Simulation summary

r2SCAN+U predicts that NiGeSi2O7 (space group No. 1) (temperature: 300) has a r2SCAN+U BTE 4ph share of heat-carrying phonon scattering at room temperature of 5.0 % and a MFP above which phonons contribute half of κ_L at room temperature from the Boltzmann transport equation with r²SCAN+U of 55.1 nm.